With r2SCAN, we obtain for the 155Gd nuclear gamma resonance (NGR) spectrum of Gd1 Ge1 Pd1 in Pmmn a mean IS (vs. SmPd3 source) of 0.45 mm/s.

Calculations on In1 Mg2 in P-1 with r2SCAN yield a modulus of rigidity of 18.9 GPa, a Young modulus of 49.8 GPa, a negative ratio of transverse to axial strain of 0.32, a density of 4.03 g/cc, a K of 45.1 GPa and an AU of 0.24.

Calculations on La3 Mo1 O6 in R-3 with HSE06 yield a max abs(m) in Mo atomic spheres of 1.83 μ_B.

Calculations on As2 Eu1 Pa1 in R-3m with r2SCAN+rVV10 yield a net spin moment of 0.0 μB per atom.